orthorhombic TiPtSi₂(010) slab (Pmn2₁), 11.1 Å thick layer / BEEF-vdW / D(E) averaged from about 0.2 eV below to about 0.2 eV above E_F: 0.755 states/eV per atom
hexagonal NbRuGe(112̄0) slab (P6̄m2), 10.6 Å thick layer / PBEsol / surface energy γ: 2.53 J m-2
tetragonal Ag₃SiTe₄ (I4̄2m), I-for-Te substitution, 1 in every 16 substituted / r2SCAN / D(E) averaged from about 0.4 eV below to about 0.4 eV above E_F: 0.455 states/eV per atom
tetragonal Nb₂Ir₂In (P4/mbm), Ge-for-In substitution, 1 in every 6 substituted / PBEsol / D(E) averaged from about 0.4 eV below to about 0.4 eV above E_F: 0.515 states/eV per atom
tetragonal Ba₂EuTaO₆ (I4/m), F-for-O substitution (6-fold site), 1 in every 18 substituted / r2SCAN (remark: doubtful: the run may have ended in a false, metastable or unconverged electronic or spin state) / D(E) averaged from about 0.4 eV below to about 0.4 eV above E_F: 0.322 states/eV per atom / maximum spin magnetic moment on a single atom: 6.248 μB
trigonal La₂Y₃LuO₉ (P3m1), neutral La vacancy (site 1 of 2), 45-atom cell, μ_i = μ_i(pure element) / PBEsol / formation enthalpy: 12.72 eV
rhombohedral Zr₂WCr₃ (R3̄m) / r2SCAN / D(E) averaged from about 0.4 eV below to about 0.4 eV above E_F: 0.706 states/eV per atom
trigonal GeSb₄S₇ (P3̄m1), Al-for-Ge substitution, 1 in every 4 substituted / rev-vdW-DF2 (remark: doubtful) / substitution energy: -1.05 eV
orthorhombic Ta₂Ni₂GeSi (Pmc2₁) / r2SCAN / lattice parameter a: 3.699 Å / length of lattice vector b: 7.092 Å / lattice parameter c: 6.227 Å
Ti₂Co, (001) film, t_film ≈ 10 Å, surface ∥ parent {100}_cubic, outermost Ti → Nb / PBEsol (remark: doubtful) / D(E) averaged from about 0.2 eV below to about 0.2 eV above E_F: 1.335 states/eV per atom / maximum spin magnetic moment on a single atom: 0.862 μB
monoclinic Zn₂Sn₂PAs₃ (C2) / HSE06 / calculated largest energy gap near the Fermi level: 0.945 eV / calculated ε(lowest unoccupied) − ε(highest occupied): 0.945 eV
cubic Ag (Fm3̄m), Zr on a lattice site, 1 in every 27 substituted / AM05 (remark: doubtful) / D(E) averaged from about 0.4 eV below to about 0.4 eV above E_F: 0.403 states/eV per atom
monoclinic Na₂CrF₄ (P2₁/c), O-for-F substitution (3-fold site), 1 in every 16 substituted / HSE06 / calculated largest energy gap near the Fermi level: 3.435 eV / calculated ε(lowest unoccupied) − ε(highest occupied): 3.435 eV / net spin magnetisation per cell: 15 μB / maximum spin magnetic moment on a single atom: 3.315 μB
chalcopyrite CuBS₂, Co-for-Cu substitution, 1 in every 8 substituted / r2SCAN (remark: doubtful: the run may have ended in a false, metastable or unconverged electronic or spin state) / substitution energy: 0.79 eV
tetragonal NbCoSi (P4/nmm), In-for-Si substitution, 1 in every 8 substituted / SOGGA (remark: doubtful: it includes the strain energy of another functional's geometry) / substitution energy: 3.49 eV
CoB (Pnma), (110) surface, 5.2 Å film / PBEsol / surface energy γ: 3.19 J m-2
C54 TiSi2 (Fddd), Be substituting for Si, 1 in 24 / HSE06 / D(E) averaged from about 0.4 eV below to about 0.4 eV above E_F: 0.315 states/eV per atom
trigonal In₂S (P31m) / r2SCAN / E_form: -0.40 eV atom⁻¹
Cd4ZnSTeSe3 (C2) / PET-MAD-S 1.6 (machine-learned potential) / atomic volume: 28.0 Å^3/atom
trigonal CaMnF₆ (P312), Sr-for-Ca substitution, 1 in every 6 substituted / r2SCAN / lattice parameter a: 5.111 Å / lattice parameter c: 4.871 Å / mean distance between the dopant and its 6 nearest neighbours: 2.415 Å / relative change in volume per atom: 2.021 %
cubic WMnFeAl (F4̄3m) / PBEsol / lowest Γ-point phonon frequency excluding acoustic modes (imaginary reported as negative): 187.0 cm^-1
tetragonal Ta₂Mo(110) slab (I4/mmm), 6.8 Å thick layer / EAM (force field) / surface energy γ: 2.07 J m-2
orthorhombic Co₂PdNi₅ (Pbam), neutral Pd-on-Co antisite, 32 atoms/cell / PBEsol / average outward movement of the atoms coordinating the defect site: 0.053 Å / maximum change in position of a host atom: 0.083 Å
A15 Nb₃Rh, Ni-for-Rh substitution, 1 in every 8 substituted / r2SCAN / lattice parameter a: 5.139 Å / mean distance between the dopant and its 12 nearest neighbours: 2.854 Å / relative change in volume per atom: -0.526 %
Sc2Zr3Zn2 (R3m) / r2SCAN / D(E) averaged from about 0.4 eV below to about 0.4 eV above E_F: 0.663 states/eV per atom
Rb3PtO4 (I4/mmm), neutral O vacancy, 32-atom cell / PBEsol / D(E) averaged from about 0.4 eV below to about 0.4 eV above E_F: 0.775 states/eV per atom
tetragonal Mg₆LaIn₂ (P4/mmm), Ga-for-In substitution, 1 in every 8 substituted / r2SCAN / lattice parameter a: 4.597 Å / lattice parameter c: 10.46 Å / mean distance between the dopant and its 5 nearest neighbours: 2.753 Å / relative change in volume per atom: -1.109 %
trigonal MgHf₂Ni₄Al(101̄0) slab (P3̄m1), 10.7 Å thick layer / HSE06 / D(E) averaged from about 0.2 eV below to about 0.2 eV above E_F: 0.415 states/eV per atom
rhombohedral BaPd₂Ge (R3̄m) / PET-OMAD-S (machine-learned potential) / atomic volume: 22.7 Å^3/atom
tetragonal Ti₄FeZn (P4/mmm) / SevenNet-l3i5 (machine-learned potential) / atomic volume: 15.4 Å^3/atom
monoclinic MoVSeTe₃ (C2/m), sheet, layer count 3 / LDA (remark: doubtful) / work function: 5.41 eV
LaBrI₂, Se-for-Br substitution in a sheet, 1 in every 8 substituted / HSE06 / calculated largest energy gap near the Fermi level: 1.909 eV / calculated ε(lowest unoccupied) − ε(highest occupied): 1.633 eV / net spin magnetisation per cell: 1 μB / maximum spin magnetic moment on a single atom: 0.690 μB